Within r²SCAN, a hexagonal YNbN2(11-20) slab (#194) (4.7 Å film) is found to have an average nearest-neighbor distance ⟨dNN⟩ of 2.049 Å, a film thickness measured between the outermost atomic centers of 3.529 Å and a shortest interatomic distance d_min of 1.912 Å.